Calculated properties

With DFT (LDA), we obtain for polar orthorhombic (Pca21) Hf0.5Zr0.5O2 with Al on 6.25% of the cation sites, compensating vacancies on 1.56% of the O sites and uncompensated vacancies on 3.12% of the O sites (stress-free, one quasi-random Hf15Zr15Al2O61 cell) (remark: not checked against measurements) a mean static relative permittivity at constant strain of 23.7, a direction-averaged optical permittivity of 5.73, an ε11^S (static, a = long axis) of 20.7, a static relative permittivity εr along the b axis at constant strain of 25.5 and a static k value along the polar c axis at fixed strain of 25.0. With DFT-r2SCAN, we obtain for the polar Pca2₁ phase of ZrO2 with 3.12 cat.% Ba and compensating vacancies on 1.56% of O sites ((001) film at +1% biaxial strain, one quasi-random Zr31BaO63 cell) (remark: not checked against measurements) a mean static relative permittivity at constant strain of 27.6, an out-of-plane static dielectric constant at fixed strain of 29.8, a direction-averaged optical permittivity of 4.99, an ε11^S (static, a = long axis) of 23.2, a static relative permittivity εr along the b axis at constant strain of 29.9 and a static k value along the polar c axis at fixed strain of 29.8. Calculations on polar orthorhombic ZrO2 (space group Pca2₁) ((001) film at -2% biaxial strain) with r²SCAN+rVV10 (remark: not checked against measurements) yield a mean static relative permittivity at constant strain of 23.4, an out-of-plane static dielectric constant at fixed strain of 25.7, a direction-averaged optical permittivity of 5.07, an ε11^S (static, a = long axis) of 20.1, a static relative permittivity εr along the b axis at constant strain of 24.3 and a static k value along the polar c axis at fixed strain of 25.7. With DFT (LDA), we obtain for (La,Al):ZrO2, tetragonal P42/nmc, 3.12% La plus 3.12% Al cation-site substitution with compensating vacancies on 1.56% of O sites (stress-free, one quasi-random Zr30LaAlO63 cell) (remark: the same calculation in r2SCAN+rVV10 missed its lab check) a mean static relative permittivity at constant strain of 34.7, a lowest principal static dielectric constant at constant strain of 29.5, an intermediate principal component of the static permittivity tensor (clamped) of 31.9 and a highest principal static k value at fixed strain of 42.6. Calculations on t-HfO2 (P42/nmc) with 3.12% N on the anion sites and 1.56% compensating O vacancies (per O site) (stress-free, Hf32O61N2 cell) with DFT-PBEsol (remark: the same calculation in r2SCAN+rVV10 missed its lab check; the tetragonal cell is distorted, and is tetragonal only on average; linear only in small fields; the atoms moved further after the cell was relaxed, which leaves some stress) yield a mean static relative permittivity at constant strain of 46.2, a lowest principal static dielectric constant at constant strain of 20.3, an intermediate principal component of the static permittivity tensor (clamped) of 42.5 and a highest principal static k value at fixed strain of 75.9. With r²SCAN+rVV10 with PBEsol's Born charges and ε∞, we obtain for perovskite BaTiO3 with 5 Hf for Ti in 8 formula units (one quasi-random cell, stress-free, space group Amm2, pseudocubic axes a ≤ b ≤ c, single domain at 0 K and fixed strain) (remark: this method missed its lab check; the cell is polar, so this may be a frozen ferroelectric's response) a directionally averaged static relative permittivity εr of 49.6, a static dielectric tensor component εaa of 59.7, a total (electronic + ionic) dielectric constant along b of 44.6 and a static dielectric constant along c of 44.6. Calculations on the P21/c monoclinic phase of Hf0.5Zr0.5O2 with Cr dopants at 18.8% of cation sites and charge-neutralizing O vacancies at 4.69% of sites (stress-free, one quasi-random Hf13Zr13Cr6O61 cell) with DFT-HSE06 yield a mean static relative permittivity at constant strain of 17.5, a lowest principal static dielectric constant at constant strain of 15.8, an intermediate principal component of the static permittivity tensor (clamped) of 18.2 and a highest principal static k value at fixed strain of 18.6. Calculations on the polar Pca2₁ phase of HfO2 with 18.8 cat.% Yb and compensating vacancies on 4.69% of O sites (stress-free, one quasi-random Hf26Yb6O61 cell) with DFT-PBEsol (remark: the polar phase is strongly distorted; a more distorted form of the stress-free polar phase is lower) yield a mean static relative permittivity at constant strain of 25.2, an ε11^S (static, a = long axis) of 21.3, a static relative permittivity εr along the b axis at constant strain of 25.6 and a static k value along the polar c axis at fixed strain of 28.7. Calculations on perovskite-phase SrTiO3 with Al occupying 1 of the Ti sites and F occupying 1 of the O sites in 8 formula units (lowest arrangement found, stress-free, space group P1, pseudocubic axes a ≤ b ≤ c, single domain at 0 K and fixed strain) with r²SCAN+rVV10 with PBEsol's Born charges and ε∞ (remark: this method missed its lab check; the cell is polar, so this may be a frozen ferroelectric's response; its symmetry isn't settled; omits the quantum motion that keeps real SrTiO3 non-polar) yield a directionally averaged static relative permittivity εr of 192, a static dielectric tensor component εaa of 217, a total (electronic + ionic) dielectric constant along b of 221 and a static dielectric constant along c of 139. With DFT-r2SCAN, we obtain for the P21/c monoclinic phase of HfO2 with Sr dopants at 3.12% of cation sites and charge-neutralizing O vacancies at 1.56% of sites (clamped to the polar phase's (111) plane at +3% biaxial strain, in its own lowest orientation, one quasi-random Hf31SrO63 cell) (remark: not checked against measurements) a mean static relative permittivity at constant strain of 18.9, an out-of-plane static dielectric constant (constant strain, long axis ~55° and twofold axis ~55° from the film normal, normal inside the obtuse angle) of 19.5, a direction-averaged optical permittivity of 4.60, a lowest principal static dielectric constant at constant strain of 15.5, an intermediate principal component of the static permittivity tensor (clamped) of 19.9 and a highest principal static k value at fixed strain of 21.5. Calculations on CaHfO3 perovskite ((111) film at -2% biaxial strain, space group P21/c, pseudocubic axes a ≤ b ≤ c, single domain at 0 K and fixed strain) with r²SCAN+rVV10 with PBEsol's Born charges and ε∞ (remark: not checked against measurements) yield a directionally averaged static relative permittivity εr of 24.9, an out-of-plane static dielectric constant of 27.8, a static dielectric tensor component εaa of 29.9, a total (electronic + ionic) dielectric constant along b of 22.4 and a static dielectric constant along c of 22.4. With DFT-r2SCAN, we obtain for monoclinic P21/c HfO2 doped with 9.38% Ce on the cation sites (stress-free, one quasi-random Hf29Ce3O64 cell) a mean static relative permittivity at constant strain of 19.1, a lowest principal static dielectric constant at constant strain of 16.2, an intermediate principal component of the static permittivity tensor (clamped) of 19.6 and a highest principal static k value at fixed strain of 21.6. Calculations on tetragonal (P42/nmc) HfO2 with Fe on 18.8% of the cation sites and compensating vacancies on 4.69% of the O sites (stress-free, one quasi-random Hf26Fe6O61 cell) with DFT-PBEsol (remark: the same calculation in r2SCAN+rVV10 missed its lab check; the tetragonal cell is distorted, and is tetragonal only on average; the gap is narrow, which makes responses unsure) yield a mean static relative permittivity at constant strain of 34.8, a lowest principal static dielectric constant at constant strain of 23.7, an intermediate principal component of the static permittivity tensor (clamped) of 29.9 and a highest principal static k value at fixed strain of 50.9. Calculations on monoclinic (P21/c) ZrO2 with La on 12.5% of the cation sites and compensating vacancies on 3.12% of the O sites, with the dopants clustered on neighbouring sites (stress-free, Zr28La4O62 cell) with DFT-HSE06 (remark: a more distorted form of the stress-free monoclinic phase is lower) yield a mean static relative permittivity at constant strain of 23.0, a lowest principal static dielectric constant at constant strain of 20.3, an intermediate principal component of the static permittivity tensor (clamped) of 23.4 and a highest principal static k value at fixed strain of 25.3. Calculations on the polar Pca2₁ phase of HfO2 with 9.38 cat.% Cd and compensating vacancies on 4.69% of O sites (stress-free, one quasi-random Hf29Cd3O61 cell) with r²SCAN+rVV10 yield a mean static relative permittivity at constant strain of 23.6, an ε11^S (static, a = long axis) of 20.5, a static relative permittivity εr along the b axis at constant strain of 22.7 and a static k value along the polar c axis at fixed strain of 27.5. Calculations on perovskite-phase SrTiO3 with Ba occupying 4 of the Sr sites in 8 formula units (one quasi-random cell, (001) film at +3% biaxial strain, space group Ama2, pseudocubic axes a ≤ b, single domain at 0 K and fixed strain) with DFT (LDA) (remark: the same calculation in r2SCAN+rVV10 missed its lab check; for one orientation of the dopants; the cell is polar, so this may be a frozen ferroelectric's response; omits the quantum motion that keeps real SrTiO3 non-polar) yield a directionally averaged static relative permittivity εr of 48.7, an out-of-plane static dielectric constant of 62.5, a static dielectric tensor component εaa of 41.8, a total (electronic + ionic) dielectric constant along b of 41.8 and a static dielectric constant along c of 62.5. With DFT (LDA), we obtain for Ti-substituted ZrO2 with the tetragonal P42/nmc structure and an Ti cation fraction of 6.25% (clamped to the polar phase's (111) plane at +1% biaxial strain, in its own lowest orientation, one quasi-random Zr30Ti2O64 cell) (remark: the same calculation in r2SCAN+rVV10 missed its lab check) a mean static relative permittivity at constant strain of 44.0, an out-of-plane static permittivity at fixed strain, fourfold axis about 55° from the film normal of 36.7, a lowest principal static dielectric constant at constant strain of 20.2, an intermediate principal component of the static permittivity tensor (clamped) of 47.6 and a highest principal static k value at fixed strain of 64.3. Calculations on P21/c-phase HfO2 with an uncompensated oxygen-vacancy concentration of 3.12% of oxygen sites (clamped to the polar phase's (001) plane at +2% biaxial strain, in its own lowest orientation, Hf32O62 cell) with DFT (LDA) (remark: not checked against measurements) yield a mean static relative permittivity at constant strain of 17.8, a static out-of-plane κ at fixed strain, long and twofold axes in the film plane of 20.6, a direction-averaged optical permittivity of 5.55, a lowest principal static dielectric constant at constant strain of 14.8, an intermediate principal component of the static permittivity tensor (clamped) of 18.1 and a highest principal static k value at fixed strain of 20.6. Calculations on a (110) SrTiO3/CaTiO3 perovskite SL (1 and 1 cation planes in turn, stress-free, space group P42mc, pseudocubic axes a ≤ b, single domain at 0 K and fixed strain) with DFT-PBEsol (remark: the same calculation in r2SCAN+rVV10 missed its lab check; the cell is polar, so this may be a frozen ferroelectric's response; omits the quantum motion that keeps real SrTiO3 non-polar) yield a directionally averaged static relative permittivity εr of 122, a static k value (out of plane) of 163, a static dielectric tensor component εaa of 163, a total (electronic + ionic) dielectric constant along b of 163 and a static dielectric constant along c of 39.5. Calculations on the polar Pca2₁ phase of Hf0.5Zr0.5O2 with 3.12 cat.% Ba and compensating vacancies on 1.56% of O sites ((111) film at -2% biaxial strain, one quasi-random Zr16Hf15BaO63 cell) with DFT (LDA) (remark: not checked against measurements) yield a mean static relative permittivity at constant strain of 22.3, an out-of-plane static dielectric constant at fixed strain of 23.4, a direction-averaged optical permittivity of 5.33, an ε11^S (static, a = long axis) of 19.5, a static relative permittivity εr along the b axis at constant strain of 23.0 and a static k value along the polar c axis at fixed strain of 24.6. Calculations on polar orthorhombic (Pca21) ZrO2 with Ca on 9.38% of the cation sites and compensating vacancies on 4.69% of the O sites (stress-free, one quasi-random Zr29Ca3O61 cell) with DFT-HSE06 (remark: the polar phase is strongly distorted) yield a mean static relative permittivity at constant strain of 39.5, an ε11^S (static, a = long axis) of 23.7, a static relative permittivity εr along the b axis at constant strain of 27.9 and a static k value along the polar c axis at fixed strain of 66.8. With r²SCAN+rVV10, we obtain for the polar Pca2₁ phase of ZrO2 with 6.25 cat.% La and compensating vacancies on 1.56% of O sites ((001) film at +3% biaxial strain, one quasi-random Zr30La2O63 cell) (remark: not checked against measurements) a mean static relative permittivity at constant strain of 30.6, an out-of-plane static dielectric constant at fixed strain of 32.9, a direction-averaged optical permittivity of 4.97, an ε11^S (static, a = long axis) of 23.2, a static relative permittivity εr along the b axis at constant strain of 35.7 and a static k value along the polar c axis at fixed strain of 32.9. Calculations on polar orthorhombic (Pca21) Hf0.5Zr0.5O2 with Y on 6.25% of the cation sites and Ta on 6.25% of the cation sites ((001) film at -2% biaxial strain, one quasi-random Hf14Zr14Y2Ta2O64 cell) with r²SCAN+rVV10 (remark: not checked against measurements) yield a mean static relative permittivity at constant strain of 21.8, an out-of-plane static dielectric constant at fixed strain of 23.4, a direction-averaged optical permittivity of 4.91, an ε11^S (static, a = long axis) of 19.2, a static relative permittivity εr along the b axis at constant strain of 23.0 and a static k value along the polar c axis at fixed strain of 23.4. With DFT (LDA), we obtain for the polar Pca2₁ phase of ZrO2 with 3.12 cat.% Pb and compensating vacancies on 1.56% of O sites (stress-free, one quasi-random Zr31PbO63 cell) a mean static relative permittivity at constant strain of 25.1, an ε11^S (static, a = long axis) of 21.9, a static relative permittivity εr along the b axis at constant strain of 26.5 and a static k value along the polar c axis at fixed strain of 27.0. With DFT-HSE06, we obtain for Ge-substituted Hf0.25Zr0.75O2 with the tetragonal P42/nmc structure and an Ge cation fraction of 6.25% (stress-free, one quasi-random Zr23Hf7Ge2O64 cell) (remark: the same calculation in r2SCAN+rVV10 missed its lab check; the cell is held, and may deform if free) a mean static relative permittivity at constant strain of 52.0, a lowest principal static dielectric constant at constant strain of 18.9, an intermediate principal component of the static permittivity tensor (clamped) of 57.1 and a highest principal static k value at fixed strain of 79.8. With DFT (LDA), we obtain for polar Pca2₁ ZrO2 with anion-site N at 3.12% and charge-compensating O vacancies at 1.56% of the O sites ((111) film at -2% biaxial strain, Zr32O61N2 cell) (remark: not checked against measurements) a mean static relative permittivity at constant strain of 24.6, an out-of-plane static dielectric constant at fixed strain of 25.3, a direction-averaged optical permittivity of 5.59, an ε11^S (static, a = long axis) of 20.6, a static relative permittivity εr along the b axis at constant strain of 24.9 and a static k value along the polar c axis at fixed strain of 28.4. With DFT (LDA), we obtain for anatase TiO2 with 1 Sr for Ti and 2 F for O in 16 formula units (lowest arrangement found, stress-free, space group P-4m2, the ideal anatase cell's axes a ≤ b, single domain at 0 K and fixed strain) (remark: the same calculation in r2SCAN+rVV10 missed its lab check) a directionally averaged static relative permittivity εr of 37.0, a static dielectric tensor component εaa of 43.2, a total (electronic + ionic) dielectric constant along b of 43.2 and a static dielectric constant along c of 24.7. Calculations on monoclinic P21/c Hf0.5Zr0.5O2 doped with 18.8% Si on the cation sites (stress-free, one quasi-random Hf13Zr13Si6O64 cell) with r²SCAN+rVV10 (remark: the monoclinic phase is strongly distorted) yield a mean static relative permittivity at constant strain of 18.6, a lowest principal static dielectric constant at constant strain of 16.2, an intermediate principal component of the static permittivity tensor (clamped) of 18.8 and a highest principal static k value at fixed strain of 20.7. With r²SCAN+rVV10 with PBEsol's Born charges and ε∞, we obtain for perovskite LaLuO3 ((001) film at +3% biaxial strain, space group P21/m, pseudocubic axes a ≤ b, single domain at 0 K and fixed strain) (remark: not checked against measurements) a directionally averaged static relative permittivity εr of 35.5, an out-of-plane static dielectric constant of 25.2, a static dielectric tensor component εaa of 38.6, a total (electronic + ionic) dielectric constant along b of 42.9 and a static dielectric constant along c of 25.1. With DFT-r2SCAN, we obtain for monoclinic (P21/c) Hf0.75Zr0.25O2 with uncompensated vacancies on 3.12% of the O sites (stress-free, one quasi-random Hf24Zr8O62 cell) (remark: not checked against measurements) a mean static relative permittivity at constant strain of 18.4, a direction-averaged optical permittivity of 5.00, a lowest principal static dielectric constant at constant strain of 15.2, an intermediate principal component of the static permittivity tensor (clamped) of 19.0 and a highest principal static k value at fixed strain of 21.0. Calculations on P42/nmc-phase Hf0.5Zr0.5O2 whose cation sites are 3.12% Y and whose anion sites are 1.56% H (stress-free, one quasi-random Zr16Hf15YO63H cell) with DFT-PBEsol (remark: the same calculation in r2SCAN+rVV10 missed its lab check; functionals disagree widely) yield a mean static relative permittivity at constant strain of 63.5, a lowest principal static dielectric constant at constant strain of 19.3, an intermediate principal component of the static permittivity tensor (clamped) of 84.5 and a highest principal static k value at fixed strain of 86.6. Calculations on tetragonal (P42/nmc) Hf0.5Zr0.5O2 with Y on 6.25% of the cation sites and compensating vacancies on 1.56% of the O sites (clamped to the polar phase's (001) plane at -1% biaxial strain, in its own lowest orientation, one quasi-random Hf15Zr15Y2O63 cell) with DFT-r2SCAN (remark: the same calculation in r2SCAN+rVV10 missed its lab check) yield a mean static relative permittivity at constant strain of 57.6, an out-of-plane static dielectric constant (constant strain, c axis in plane) of 82.0, a lowest principal static dielectric constant at constant strain of 20.1, an intermediate principal component of the static permittivity tensor (clamped) of 59.5 and a highest principal static k value at fixed strain of 93.1.